a-Al<sub>2</sub>O<sub>3</sub> slab with 7.2 surface OH per nm², tetrakis(dimethylamido)molybdenum adsorbed on a full inhibitor layer of bis(dimethylamino)dimethylsilane (bound by SiMe2(NMe2)2 + H* → SiC4H12N* + C2H7N; 1.8 per nm²), 1.11 nm² cell by optB88-vdW//r2SCAN+rVV10 (remark: not checked against measurements; one patch of a glass that a learned potential made; the slab has a lower form) -> molecular E<sub>ads</sub>, negative for exothermic adsorption -0.84 eV
a-SiO<sub>2</sub> slab with 4.1 surface OH per nm², HfI4 adsorbed on a full inhibitor layer of (dimethylamino)trimethylsilane (bound by SiMe3(NMe2) + H* → SiC3H9* + C2H7N; 2.8 per nm²), less one molecule per cell,, 1.45 nm² cell by optB88-vdW//r2SCAN+rVV10 (remark: not checked against measurements; one patch of a glass that a learned potential made; the slab has a lower form) -> molecular E<sub>ads</sub>, negative for exothermic adsorption -0.80 eV
clean (111) surface of copper, tricarbonyl(trimethylenemethane)ruthenium adsorbed on a full inhibitor layer of 1,3-dimethylimidazol-2-ylidene (bound by IMe → C5H7N2* + ½ H2; 3.4 per nm²), 1.48 nm² cell by optB88-vdW//r2SCAN+rVV10 (remark: not checked against measurements) -> molecular E<sub>ads</sub>, negative for exothermic adsorption -0.61 eV
amorphous Si<sub>3</sub>N<sub>4</sub> film surface with NH<sub>2</sub> and NH site densities of 4.3 and 4.3 nm⁻², respectively, bis(cyclopentadienyl)dimethylhafnium adsorbed on a full inhibitor layer of acetylacetone (enol) (bound by Hacac + NH2* → C5H7O2* + NH3; 3.4 per nm²), less one molecule per cell,, 1.16 nm² cell by optB88-vdW//r2SCAN+rVV10 (remark: not checked against measurements; one patch of a glass that a learned potential made; the slab has a lower form) -> molecular E<sub>ads</sub>, negative for exothermic adsorption -1.03 eV